DFT results

Task: estimate the GAM result for Hf$_{2}$AgAuCu$_{8}$ [#115] (remark: doubtful: it includes the strain energy of another functional's geometry).
Answer: energy of mixing from HfAuCu4 and HfAgCu4 in the F-43m structure -0.542 meV/atom